Computed values

Compound  Symmetry  Method  Volume [Å³/atom]
Pt₄PdCo₇  P1̄, triclinic  DFT-PBEsol  12.5